First-principles data

Nb5Te4 in I4/m, +3% strain applied along the [001] axis by optB88-vdW → calculated VBM–CBM gap 0.00 eV
Pd3Cr in I4/mmm, at 5 GPa by DFT (PBEsol) → calculated VBM–CBM gap 0.00 eV
RhCo5Mo2 in Amm2 by hybrid DFT (HSE06) → calculated VBM–CBM gap 0.00 eV
FeLiCs2Cl6 in Fm-3m by hybrid DFT (HSE06) (remark: not the ground state) → calculated VBM–CBM gap 2.86 eV
Ti3Pt4Bi4 in I-42m, +2% biaxial strain in the (100) plane, other dimensions held by hybrid DFT (HSE06) → calculated VBM–CBM gap 0.72 eV
PtCo2PdGe2 in P3m1 by HSE12s → calculated VBM–CBM gap 0.00 eV
Ni3CoSe4 in P-43m, (110) plane strained biaxially by -1% by hybrid DFT (HSE06) (remark: doubtful) → calculated VBM–CBM gap 0.00 eV
AgBaSb in P-6m2 by hybrid DFT (HSE06) → calculated VBM–CBM gap 0.56 eV
PdZrBa2O6 in Fm-3m by DFT (LDA) → calculated VBM–CBM gap 1.23 eV
Mg4SiGe3P2As6 in P1, +1.5% strain applied along the [001] axis by HSEsol → calculated VBM–CBM gap 1.75 eV
MoTe2F in R-3m by DFT (PBEsol) → calculated VBM–CBM gap 0.00 eV
Sn2Ba3O7 in Cmmm by hybrid DFT (HSE06) → calculated VBM–CBM gap 3.46 eV
PdPt5S12 in C2/m, -0.8% strain applied along the [100] axis by vdW-DF-C09 → calculated VBM–CBM gap 0.62 eV
K2ZrF6 in P-62m, on the lattice of K2UF6 by hybrid DFT (HSE06) → calculated VBM–CBM gap 8.64 eV
PdSnSe4 in P21/c by DFT (LDA) → calculated VBM–CBM gap 0.00 eV
Sc2VAsO8 in Amm2, +0.75% biaxial strain in the (001) plane by DFT (r2SCAN) → calculated VBM–CBM gap 3.55 eV
CmPt2 in Fd-3m, -1% strain applied along the [111] axis by DFT (r2SCAN) → calculated VBM–CBM gap 0.00 eV
Al5Ti4Pt in P4/m by hybrid DFT (HSE06) → calculated VBM–CBM gap 0.00 eV
Na3LaS3 in R-3 by hybrid DFT (HSE06) → calculated VBM–CBM gap 4.12 eV
InN in R3m by PBEsol+D3(BJ) → calculated VBM–CBM gap 0.00 eV; vs observed: InN (P63mc): band gap = 0.67 eV (direct)
Hg5MgTe6 in P3m1 by hybrid DFT (HSE06) → calculated VBM–CBM gap 0.25 eV
Ga6Cd4O12S in I-43m by DFT (r2SCAN) → calculated VBM–CBM gap 2.48 eV
SnZrHfO6 in P3m1 by DFT (PBEsol) → calculated VBM–CBM gap 2.69 eV
Ti3Ta5 in P4/mmm by WC → calculated VBM–CBM gap 0.00 eV